Calculated properties

Q: What does r2SCAN give for an In atom (with a share of the trapped electrons; neighbours O at 2.11, 2.18, 2.20, 2.26 and 2.26 Å; nearest metal In at 2.87 Å; 1.86 Å from the defect) at an O vacancy (charge 0; the missing O was bonded to 3 In; nearest metals In at 1.7 Å, In at 1.9 Å, In at 2.3 Å, In at 3.1 Å and Ga at 3.3 Å) in amorphous In-Ga-Zn oxide (In:Ga:Zn = 2:1:1) (remark: not checked against measurements; a learned potential made the glass; with the core hole its sign may differ)?
A: The initial-state ΔBE(In 1s) vs. the In mean in the defect-free film is -0.17 eV and the change in the atom's initial-state In 1s binding energy on introducing the defect is 0.56 eV.

Task: estimate the r2SCAN result for an In atom (bonded to 5 O; to 6 O without the defect; 3.30 Å from the defect) at interstitial H (charge -1; as H on metal; nearest metals Zn at 1.7 Å, In at 2.0 Å, Zn at 2.7 Å, In at 2.8 Å and In at 3.2 Å) in amorphous In-Zn oxide (In:Zn = 2:1) (remark: not checked against measurements; a learned potential made the glass; usually not the lowest form at this charge; without the cell's charged background, about 0.2 eV higher per unit of positive charge; with the core hole its sign may differ).
Answer: initial-state ΔBE(In 1s) vs. the In mean in the defect-free film -0.27 eV and change in the atom's initial-state In 1s binding energy on introducing the defect -0.09 eV

Q: What does r2SCAN give for an In atom (bonded to 5 O; to 6 O without the defect; 2.34 Å from the defect) at an O vacancy holding one H (charge +1; as H on metal; the missing O was bonded to 3 In and 1 Ga; nearest metals In at 2.1 Å, In at 2.2 Å, Ga at 2.3 Å, In at 2.3 Å and Ga at 3.3 Å) in amorphous InGaZnO4 (remark: not checked against measurements; a learned potential made the glass; without the cell's charged background, about 0.2 eV higher per unit of positive charge; with the core hole its sign may differ)?
A: The initial-state ΔBE(In 1s) vs. the In mean in the defect-free film is 0.74 eV and the change in the atom's initial-state In 1s binding energy on introducing the defect is 0.33 eV.

Task: estimate the r2SCAN result for an In atom (bonded to 5 O; to 6 O without the defect; 2.83 Å from the defect) at an O vacancy (charge 0; the missing O was bonded to 3 In and 1 Ga; nearest metals Ga at 1.5 Å, In at 1.8 Å, In at 2.3 Å, In at 2.8 Å and In at 3.8 Å) in amorphous In-Ga-Zn-O (In:Ga:Zn = 4:1:1) (remark: not checked against measurements; a learned potential made the glass; with the core hole its sign may differ).
Answer: initial-state ΔBE(In 1s) vs. the In mean in the defect-free film 0.24 eV and change in the atom's initial-state In 1s binding energy on introducing the defect -0.09 eV

Q: What does r2SCAN give for an In atom (bonded to 5 O; 2.92 Å from the defect) at interstitial H (charge -1; as H on metal; nearest metals In at 1.9 Å, In at 2.1 Å, In at 2.9 Å, In at 3.2 Å and In at 3.7 Å) in amorphous In-Ga-Zn-O (In:Ga:Zn = 3:1:1) (remark: not checked against measurements; a learned potential made the glass; usually not the lowest form at this charge; includes a lasting rearrangement of the glass; without the cell's charged background, about 0.2 eV higher per unit of positive charge; with the core hole its sign may differ)?
A: The initial-state ΔBE(In 1s) vs. the In mean in the defect-free film is 0.21 eV and the change in the atom's initial-state In 1s binding energy on introducing the defect is -0.04 eV.

Task: estimate the r2SCAN result for an In atom (bonded to 5 O; to 6 O without the defect; 2.76 Å from the defect) at an O vacancy holding one H (charge +1; as H on metal; the missing O was bonded to 1 In, 1 Ga and 2 Zn; nearest metals Ga at 1.7 Å, Zn at 2.1 Å, Zn at 2.3 Å, In at 2.8 Å and Ga at 3.5 Å) in amorphous In-Ga-Zn-O (In:Ga:Zn = 1:3:2) (remark: not checked against measurements; a learned potential made the glass; without the cell's charged background, about 0.2 eV higher per unit of positive charge; with the core hole its sign may differ).
Answer: initial-state ΔBE(In 1s) vs. the In mean in the defect-free film 0.23 eV and change in the atom's initial-state In 1s binding energy on introducing the defect 0.08 eV

Task: estimate the r2SCAN result for an In atom (bonded to 5 O; 3.93 Å from the defect) at an O vacancy (charge +2; the missing O was bonded to 1 Ga and 3 Zn; nearest metals Ga at 1.8 Å, Zn at 2.0 Å, Zn at 2.2 Å, Zn at 2.7 Å and In at 3.6 Å) in amorphous In-Ga-Zn-O (In:Ga:Zn = 2:1:2) (remark: not checked against measurements; a learned potential made the glass; without the cell's charged background, about 0.2 eV higher per unit of positive charge; with the core hole its sign may differ).
Answer: initial-state ΔBE(In 1s) vs. the In mean in the defect-free film -0.11 eV and change in the atom's initial-state In 1s binding energy on introducing the defect -0.15 eV

Task: estimate the r2SCAN result for an In atom (neighbours O at 2.10, 2.11, 2.12, 2.12 and 2.17 Å; nearest metal In at 3.03 Å) in amorphous In-Ga-Zn-O (In:Ga:Zn = 5:1:3) (defect-free quenched configuration #2) (remark: not checked against measurements; a learned potential made the glass).
Answer: initial-state ΔBE(In 1s) vs. the In mean in the defect-free film -0.03 eV

Q: What does r2SCAN give for an In atom (bonded to 6 O; 3.83 Å from the defect) at an O vacancy holding two H (charge +2; as one H on metal and a hydroxyl; the missing O was bonded to 2 In and 2 Zn; nearest metals Zn at 1.8 Å, Zn at 2.3 Å, In at 2.5 Å, In at 2.6 Å and Zn at 2.8 Å) in amorphous InZnO_x (In/Zn = 1/3) (remark: not checked against measurements; a learned potential made the glass; without the cell's charged background, about 0.2 eV higher per unit of positive charge; with the core hole its sign may differ)?
A: The initial-state ΔBE(In 1s) vs. the In mean in the defect-free film is -0.28 eV and the change in the atom's initial-state In 1s binding energy on introducing the defect is -0.03 eV.

Task: estimate the r2SCAN result for an In atom (with a share of the trapped electrons; neighbours O at 2.12, 2.14, 2.15, 2.21 and 2.25 Å; nearest metal Zn at 3.18 Å; 2.26 Å from the defect) at an O vacancy (charge 0; the missing O was bonded to 4 In; nearest metals In at 1.7 Å, In at 2.3 Å, In at 2.6 Å, In at 2.7 Å and Ga at 3.4 Å) in amorphous In-Ga-Zn-O (In:Ga:Zn = 10:1:1) (remark: not checked against measurements; a learned potential made the glass; it may ionize in a larger cell; with the core hole its sign may differ).
Answer: initial-state ΔBE(In 1s) vs. the In mean in the defect-free film 0.12 eV and change in the atom's initial-state In 1s binding energy on introducing the defect 0.37 eV

Task: estimate the r2SCAN result for an In atom (bonded to 5 O and 1 H; to 6 O without the defect; 1.95 Å from the defect) at an O vacancy holding one H (charge +1; as H on metal; the missing O was bonded to 2 In and 1 Zn; nearest metals Zn at 1.8 Å, In at 2.0 Å, In at 2.3 Å, In at 3.3 Å and Zn at 3.5 Å) in amorphous In-Ga-Zn-O (In:Ga:Zn = 2:1:3) (remark: not checked against measurements; a learned potential made the glass; without the cell's charged background, about 0.2 eV higher per unit of positive charge; with the core hole its sign may differ).
Answer: initial-state ΔBE(In 1s) vs. the In mean in the defect-free film 0.36 eV and change in the atom's initial-state In 1s binding energy on introducing the defect 0.50 eV

Task: estimate the r2SCAN result for an In atom (bonded to 6 O; 3.88 Å from the defect) at an O vacancy (charge 0; the missing O was bonded to 4 In; nearest metals In at 2.1 Å, In at 2.2 Å, In at 2.6 Å, In at 2.7 Å and Zn at 3.3 Å) in amorphous In-Zn oxide (In:Zn = 5:1) (remark: not checked against measurements; a learned potential made the glass; the structure isn't a minimum in HSE06; with the core hole its sign may differ).
Answer: initial-state ΔBE(In 1s) vs. the In mean in the defect-free film 0.10 eV and change in the atom's initial-state In 1s binding energy on introducing the defect 0.17 eV

Task: estimate the r2SCAN result for an In atom (with a share of the trapped electrons; neighbours O at 2.07, 2.13, 2.18 and 2.37 Å; nearest metal In at 2.88 Å; 2.19 Å from the defect) at an O vacancy holding one H (charge -1; as H on metal; the missing O was bonded to 4 In; nearest metals In at 2.0 Å, In at 2.1 Å, In at 2.2 Å, In at 2.8 Å and Ga at 3.3 Å) in amorphous In-Ga oxide (In:Ga = 1:2) (remark: not checked against measurements; a learned potential made the glass; metals trap two of the electrons, and in HSE06 such forms are almost never as stable as charge +1; without the cell's charged background, about 0.2 eV higher per unit of positive charge; with the core hole its sign may differ).
Answer: initial-state ΔBE(In 1s) vs. the In mean in the defect-free film 0.14 eV and change in the atom's initial-state In 1s binding energy on introducing the defect -0.23 eV

Task: estimate the r2SCAN result for an In atom (bonded to 6 O; 3.04 Å from the defect) at interstitial H (charge -1; as a hydroxyl; nearest metals In at 2.5 Å, In at 2.6 Å, In at 2.6 Å, Ga at 2.9 Å and In at 3.0 Å) in amorphous In-Ga-Zn-O (In:Ga:Zn = 1:2:1) (remark: not checked against measurements; a learned potential made the glass; it may ionize in a larger cell; metals trap two of the electrons, and in HSE06 such forms are almost never as stable as charge +1; includes a lasting rearrangement of the glass; without the cell's charged background, about 0.2 eV higher per unit of positive charge; with the core hole its sign may differ).
Answer: initial-state ΔBE(In 1s) vs. the In mean in the defect-free film -0.29 eV and change in the atom's initial-state In 1s binding energy on introducing the defect 0.17 eV

Task: estimate the r2SCAN result for an In atom (bonded to 6 O; 3.74 Å from the defect) at an O vacancy (charge +2; the missing O was bonded to 1 In, 1 Ga and 2 Zn; nearest metals Zn at 2.4 Å, Zn at 2.4 Å, Ga at 2.6 Å, Zn at 3.3 Å and Ga at 3.4 Å) in amorphous In-Ga-Zn-O (In:Ga:Zn = 1:1:2) (remark: not checked against measurements; a learned potential made the glass; includes a lasting rearrangement of the glass; without the cell's charged background, about 0.2 eV higher per unit of positive charge; with the core hole its sign may differ).
Answer: initial-state ΔBE(In 1s) vs. the In mean in the defect-free film -0.27 eV and change in the atom's initial-state In 1s binding energy on introducing the defect -0.02 eV

Task: estimate the r2SCAN result for an In atom (neighbours O at 1.99, 2.02, 2.09 and 2.16 Å; nearest metal In at 3.04 Å; 2.07 Å from the defect) at an O vacancy (charge +2; the missing O was bonded to 4 In; nearest metals In at 2.1 Å, In at 2.3 Å, In at 2.3 Å, In at 2.6 Å and Zn at 3.0 Å) in amorphous InZnO_x (In/Zn = 1/1) (remark: not checked against measurements; a learned potential made the glass; without the cell's charged background, about 0.2 eV higher per unit of positive charge; with the core hole its sign may differ).
Answer: initial-state ΔBE(In 1s) vs. the In mean in the defect-free film 0.26 eV and change in the atom's initial-state In 1s binding energy on introducing the defect 0.51 eV

Q: What does r2SCAN give for an In atom (with a share of the trapped electrons; neighbours O at 2.16, 2.16, 2.16 and 2.25 Å; nearest metal Zn at 2.87 Å; 1.77 Å from the defect) at an O vacancy (charge 0; the missing O was bonded to 2 In and 2 Zn; nearest metals Zn at 1.7 Å, In at 1.8 Å, In at 2.1 Å, Zn at 2.9 Å and Zn at 3.5 Å) in amorphous InZnO_x (In/Zn = 1/2) (remark: not checked against measurements; a learned potential made the glass; it may ionize in a larger cell; with the core hole its sign may differ)?
A: The initial-state ΔBE(In 1s) vs. the In mean in the defect-free film is 0.04 eV and the change in the atom's initial-state In 1s binding energy on introducing the defect is 0.34 eV.

Task: estimate the r2SCAN result for an In atom (bonded to 5 O; 3.23 Å from the defect) at an O vacancy holding two H (charge +2; as one H on metal and a hydroxyl; the missing O was bonded to 1 In, 1 Ga and 1 Zn; nearest metals Zn at 1.7 Å, Ga at 2.0 Å, In at 2.8 Å, Zn at 3.3 Å and Zn at 3.3 Å) in amorphous In-Ga-Zn-O (In:Ga:Zn = 5:1:6) (remark: not checked against measurements; a learned potential made the glass; without the cell's charged background, about 0.2 eV higher per unit of positive charge; with the core hole its sign may differ).
Answer: initial-state ΔBE(In 1s) vs. the In mean in the defect-free film 0.14 eV and change in the atom's initial-state In 1s binding energy on introducing the defect 0.12 eV

Q: What does r2SCAN give for an In atom (bonded to 5 O; 3.22 Å from the defect) at interstitial H (charge +1; as a hydroxyl; nearest metals In at 2.6 Å, In at 2.7 Å, Zn at 2.9 Å, In at 3.2 Å and In at 3.3 Å) in amorphous In-Ga-Zn-O (In:Ga:Zn = 4:2:3) (remark: not checked against measurements; a learned potential made the glass; without the cell's charged background, about 0.2 eV higher per unit of positive charge; with the core hole its sign may differ)?
A: The initial-state ΔBE(In 1s) vs. the In mean in the defect-free film is 0.66 eV and the change in the atom's initial-state In 1s binding energy on introducing the defect is 0.10 eV.

Q: What does r2SCAN give for an In atom (bonded to 6 O and 1 H; to 6 O without the defect; 2.00 Å from the defect) at interstitial H (charge -1; as H on metal; nearest metals In at 1.7 Å, In at 2.0 Å, Ga at 2.6 Å, Ga at 2.7 Å and Ga at 3.5 Å) in amorphous In-Ga-Zn-O (In:Ga:Zn = 3:2:1) (remark: not checked against measurements; a learned potential made the glass; usually not the lowest form at this charge; without the cell's charged background, about 0.2 eV higher per unit of positive charge; with the core hole its sign may differ)?
A: The initial-state ΔBE(In 1s) vs. the In mean in the defect-free film is 0.44 eV and the change in the atom's initial-state In 1s binding energy on introducing the defect is 0.19 eV.

Q: What does r2SCAN give for an In atom (bonded to 5 O; 3.96 Å from the defect) (the lower in shift of 2 such) at an O vacancy (charge 0; the missing O was bonded to 3 In; nearest metals In at 1.9 Å, In at 2.4 Å, In at 3.1 Å, In at 3.7 Å and In at 3.8 Å) in amorphous In2O3 (remark: not checked against measurements; a learned potential made the glass; the structure isn't a minimum in HSE06; it may ionize in a larger cell; includes a lasting rearrangement of the glass; with the core hole its sign may differ)?
A: The initial-state ΔBE(In 1s) vs. the In mean in the defect-free film is 0.17 eV and the change in the atom's initial-state In 1s binding energy on introducing the defect is 0.04 eV.

Task: estimate the r2SCAN result for an In atom (bonded to 5 O; to 6 O without the defect; 2.56 Å from the defect) at interstitial H (charge -1; as a hydroxyl; nearest metals In at 2.6 Å, In at 2.6 Å, In at 2.6 Å, In at 2.8 Å and In at 3.1 Å) in amorphous InGaO_x (In/Ga = 3/1) (remark: not checked against measurements; a learned potential made the glass; it may ionize in a larger cell; metals trap two of the electrons, and in HSE06 such forms are almost never as stable as charge +1; includes a lasting rearrangement of the glass; without the cell's charged background, about 0.2 eV higher per unit of positive charge; with the core hole its sign may differ).
Answer: initial-state ΔBE(In 1s) vs. the In mean in the defect-free film 0.11 eV and change in the atom's initial-state In 1s binding energy on introducing the defect -0.15 eV

Q: What does r2SCAN give for an In atom (neighbours O at 2.16, 2.17, 2.23, 2.25 and 2.34 Å; H at 1.84 Å; nearest metal Ga at 3.19 Å; 1.84 Å from the defect) at interstitial H (charge -1; as H on metal; nearest metals In at 1.8 Å, In at 1.9 Å, Ga at 2.7 Å, Ga at 3.2 Å and In at 3.4 Å) in amorphous In-Ga-Zn oxide (In:Ga:Zn = 2:2:1) (remark: not checked against measurements; a learned potential made the glass; usually not the lowest form at this charge; without the cell's charged background, about 0.2 eV higher per unit of positive charge; with the core hole its sign may differ)?
A: The initial-state ΔBE(In 1s) vs. the In mean in the defect-free film is -0.19 eV and the change in the atom's initial-state In 1s binding energy on introducing the defect is -0.21 eV.

Q: What does r2SCAN give for an In atom (bonded to 4 O; to 6 O without the defect; 2.63 Å from the defect) at an O vacancy (charge 0; the missing O was bonded to 1 In and 2 Ga; nearest metals Ga at 1.4 Å, Ga at 1.6 Å, In at 2.6 Å, In at 3.8 Å and In at 3.9 Å) in amorphous InGaO_x (In/Ga = 1/1) (remark: not checked against measurements; a learned potential made the glass; with the core hole its sign may differ)?
A: The initial-state ΔBE(In 1s) vs. the In mean in the defect-free film is 0.35 eV and the change in the atom's initial-state In 1s binding energy on introducing the defect is 0.38 eV.